According to vdW-DF3-opt2, PtTaS2Se2 (space group #156) has a mean density of states in a window of roughly ±0.4 eV centred on EF of 0.313 states/eV per atom.
At the HSE12s level, V_Cu⁰ in AlCuSc2 (space group #123) (32-atom cell) shows a mean density of states in a window of roughly ±0.4 eV centred on EF of 0.546 states/eV per atom.
According to DFT-r2SCAN, Y4AsSe3 (space group #65) has a mean density of states in a window of roughly ±0.4 eV centred on EF of 0.398 states/eV per atom.
At the r²SCAN+rVV10+SOC level, Ga_Ge (site 2 of 4) in CuNiLa2Ge4 (space group #5) (1 in 16) shows a mean density of states in a window of roughly ±0.4 eV centred on EF of 0.350 states/eV per atom.
According to DFT-r2SCAN, Cl substituting for N (next to 3 Nb and 3 Ta) in TaNb2CN2 (space group P-6m2) (1 in 16) has a mean density of states in a window of roughly ±0.4 eV centred on EF of 0.295 states/eV per atom.
According to r²SCAN+SOC, Ir10Pd2Sc3La6Sb9 (space group #21) (close pair) has a mean density of states in a window of roughly ±0.4 eV centred on EF of 0.609 states/eV per atom.
At the TM level, Ni_Cu⁰ in CuNi2Ti (space group #123) (32-atom cell) shows a mean density of states in a window of roughly ±0.4 eV centred on EF of 0.498 states/eV per atom.
According to DFT-r2SCAN, Sn_Sb (next to 1 Ga and 3 In) in Ga2InAsSb2 (space group #156) (1 in 8) has a mean density of states in a window of roughly ±0.4 eV centred on EF of 0.110 states/eV per atom.
At the DFT-HSE06 level, Cu_Ag in AgPd2Sc (space group #123) (1 in 8) shows a mean density of states in a window of roughly ±0.4 eV centred on EF of 0.296 states/eV per atom.
According to BEEF-vdW, V4PS8 (space group #216) has a mean density of states in a window of roughly ±0.4 eV centred on EF of 0.670 states/eV per atom, a degree of spin polarisation around EF of -1.38 % and a maximum spin magnetic moment on a single atom of 0.301 μB.
At the MS-B86bl level, Ta_Nb in MoW2Nb (space group #225) (6.25% Ta) shows a mean density of states in a window of roughly ±0.4 eV centred on EF of 0.518 states/eV per atom.
According to DFT-PBEsol, Rh2Ir9Fe (space group #123) has a mean density of states in a window of roughly ±0.4 eV centred on EF of 1.098 states/eV per atom, a degree of spin polarisation around EF of 6.47 % and a maximum spin magnetic moment on a single atom of 2.062 μB.
According to DFT-r2SCAN, Heusler Co2FeGe has a mean density of states in a window of roughly ±0.4 eV centred on EF of 0.323 states/eV per atom, a degree of spin polarisation around EF of -10.25 % and a maximum spin magnetic moment on a single atom of 3.090 μB.
According to vdW-DF-cx, Ti4Zr2HfN7 (space group #160) has a mean density of states in a window of roughly ±0.4 eV centred on EF of 0.383 states/eV per atom.
According to HISS, a neutral Y vacancy in YRhPt2 (space group P4/mmm) (32-atom cell) has a mean density of states in a window of roughly ±0.4 eV centred on EF of 0.651 states/eV per atom.
According to DFT-PBEsol, H_O in corundum-type titanium(III) oxide (space group #167) (4.17% H) (remark: doubtful: the average over energy may be far from the value at the Fermi level itself, and can even change the other way) has a mean density of states in a window of roughly ±0.4 eV centred on EF of 0.529 states/eV per atom.
According to mBEEF, In_Al⁰ (site 5 of 5) in Al5In3N7P (space group #156) (48-atom cell) has a mean density of states in a window of roughly ±0.4 eV centred on EF of 0.121 states/eV per atom.
At the r²SCAN+rVV10 level, Ni2Zr (space group #227) shows a mean density of states in a window of roughly ±0.4 eV centred on EF of 0.964 states/eV per atom.
At the r²SCAN+SOC level, τ-manganese aluminum (space group #123) shows a mean density of states in a window of roughly ±0.4 eV centred on EF of 0.524 states/eV per atom, a maximum spin magnetic moment on a single atom of 2.797 μB and a maximum absolute site-resolved orbital moment m_orb of 0.014 μB. Experiment gives MnAl (τ, P4/mmm) an ordered moment of 1.94 μB (for Mn).
According to r²SCAN+rVV10, v_S⁰ (site 3 of 4) in TaMo2VS8 (space group #44) (24-atom cell) has a mean density of states in a window of roughly ±0.4 eV centred on EF of 0.234 states/eV per atom, a degree of spin polarisation around EF of -33.27 %, a total magnetic moment per cell of 3.697 μB and a maximum spin magnetic moment on a single atom of 1.228 μB.
According to DFT (LDA), V_Mg⁰ (next to 4 Ga and 8 Mg) in GaIn2Mg5 (space group #12) (32-atom cell) has a mean density of states in a window of roughly ±0.4 eV centred on EF of 0.373 states/eV per atom.
According to DFT-r2SCAN, a neutral vanadium interstitial in VMnTlBr6 (space group #149) (27-atom cell) has a mean density of states in a window of roughly ±0.4 eV centred on EF of 0.304 states/eV per atom, a degree of spin polarisation around EF of 100 %, a total magnetic moment per cell of 26 μB and a maximum spin magnetic moment on a single atom of 4.587 μB.
At the DFT-r2SCAN level, Ga_Pt⁰ (next to 4 Hf and 8 Pt) in GaPt6Hf (space group #123) (32-atom cell) shows a mean density of states in a window of roughly ±0.4 eV centred on EF of 0.299 states/eV per atom.
At the DFT (LDA) level, MgYAg2 (space group P4/mmm) shows a mean density of states in a window of roughly ±0.4 eV centred on EF of 0.635 states/eV per atom.